DFT results

When ZnCd$_2$Se$_3$ [Imm2] is calculated with r2SCAN+rVV10, the B$_0$ is 58 GPa.
When Sn$_2$ThO$_6$ [Pca2$_1$] is calculated with DFT (r2SCAN), the B$_0$ is 187 GPa.